With DFT (PBE), we obtain for Tl3As5O9 [P31m] (remark: doubtful) a hole effective mass (harmonic mean over directions) of 2.230 mₑ.